Calculated properties

* HF attack on an In(OH)₂(H₂O)-PH₂ cluster representing InP with In–P bond rupture in aqueous medium, 6 further explicit waters, etchant at 1 mol/L, a path on which the metal first binds the new group: LC-ωPBE-D3(BJ)/SMD//B3LYP-D4 (remark: this method missed its lab check; the change with temperature is unreliable; the metal has fewer neighbors than in many solids, so may react far more easily than its film; the metal may hold too few waters; ωB97M-V's barriers on metals are below measured ones) log10 of the pseudo-first-order Eyring rate constant per bond in s⁻¹ at 80 °C and 1 mol/L etchant 1.5
* the aqueous cleavage of the Sn-O bond of Sn(OH)3-OIn(OH)2(H2O) (a cluster model of an oxide of In, Ga, Zn or Sn, such as IGZO or ITO) by HF with H3O⁺, 3 further explicit waters, etchant at 1 mol/L, its parts already together, a path on which the metal first binds the new group: ωB97M-V/C-PCM//B3LYP-D4 (remark: this method missed its lab check; the change with temperature is unreliable; the metal has fewer neighbors than in many solids, so may react far more easily than its film; the metal may hold too few waters; ωB97M-V's barriers on metals are below measured ones; forms with a further bridge, which can be much lower, were left out) base-10 logarithm of the per-bond Eyring rate in s⁻¹ at 80 °C and a pre-associated etchant concentration of 1 mol L⁻¹ 5.1
* hydrolysis of the In–N bond in the InN cluster model In(OH)F(H₂O)-NHIn(OH)₂(H₂O) by H2O in aqueous solution, 3 further explicit waters, in pure water, hydrolysis: PBE0-D3(BJ)/SMD//B3LYP-D4 (remark: this method missed its lab check; the change with temperature is unreliable; the metal has fewer neighbors than in many solids, so may react far more easily than its film; the metal may hold too few waters; ωB97M-V's barriers on metals are below measured ones; forms with a further bridge, which can be much lower, were left out) decadic logarithm of the Eyring–Polanyi rate per bond in s⁻¹ at 80 °C in neat water 4.2, decadic logarithm of the Eyring–Polanyi rate per bond in s⁻¹ at 160 °C in neat water 5.6
* HF-mediated cleavage, with HCl, of the Si–N bond in the SiO_xN_y cluster Si(OSiH₃)(NH₂)₂–NHSiH₃ in aqueous solution, 3 further explicit waters, etchant at 1 mol/L, its parts already together, associative path: r2SCAN-D4/SMD//B3LYP-D4 (remark: this method missed its lab check; the change with temperature is unreliable; probably overstates the barrier, as another protonated group would leave first; ωB97M-V's Si-N barriers are far below those from measured etch rates) base-10 logarithm of the per-bond Eyring rate in s⁻¹ at 80 °C and a pre-associated etchant concentration of 1 mol L⁻¹ 8.4
* aqueous reaction of HF with TiF₃-NH₂ (a model cluster for the oxidised surface of titanium nitride) that breaks the Ti–N bond, 3 further explicit waters, etchant at 1 mol/L, a path on which the metal first binds the new group: DLPNO-CCSD(T)/CBS//B3LYP-D4 plus ωB97M-V/SMD solvation (remark: this method missed its lab check; the change with temperature is unreliable; the metal has fewer neighbors than in many solids, so may react far more easily than its film; the metal may hold too few waters; ωB97M-V's barriers on metals are below measured ones) log10 of the pseudo-first-order Eyring rate constant per bond in s⁻¹ at 80 °C and 1 mol/L etchant 2.6
* the aqueous cleavage of the B-O bond of B(OH)2-OSi(OH)3 (a cluster model of borosilicate glass) by water, no further explicit waters, etchant at 1 mol/L, direct path with no adduct: PBE0-D3(BJ)/SMD//B3LYP-D4 (remark: this method missed its lab check; the change with temperature is unreliable) decadic logarithm of the Eyring–Polanyi rate per bond in s⁻¹ at 80 °C in neat water -8.7, decadic logarithm of the Eyring–Polanyi rate per bond in s⁻¹ at 160 °C in neat water -5.7
* aqueous cleavage of the Si-O bond of SiF3-OSO2OH (a cluster model of SiO2 in sulfuric acid) by water (helped by H3PO4), 3 further explicit waters, etchant at 1 mol/L, associative path: LC-ωPBE-D3(BJ)/SMD//B3LYP-D4 (remark: this method missed its lab check; the change with temperature is unreliable; a lower path may exist) log10 of the pseudo-first-order Eyring rate constant per bond in s⁻¹ at 80 °C and 1 mol/L etchant 8.2
* cleavage of the Si–Br bond in the Si(SiH₃)₃–Br cluster model of halogen-etched silicon by OH⁻ in aqueous solution, 6 further explicit waters, etchant at 1 mol/L, direct path with no adduct: LC-ωPBE-D3(BJ)/SMD//B3LYP-D4 (remark: this method missed its lab check; the change with temperature is unreliable; rough, as its top isn't a saddle) log10 of the pseudo-first-order Eyring rate constant per bond in s⁻¹ at 80 °C and 1 mol/L etchant 6.7
* B–N bond breaking in the BN model cluster B(NH₂)(OH)–NHB(NH₂)₂ by HF in water, 3 further explicit waters, etchant at 1 mol/L, associative path: DLPNO-CCSD(T)/CBS//B3LYP-D4 plus ωB97M-V/SMD solvation (remark: this method missed its lab check; the change with temperature is unreliable; probably overstates the barrier, as another protonated group would leave first) log10 of the pseudo-first-order Eyring rate constant per bond in s⁻¹ at 80 °C and 1 mol/L etchant 5.2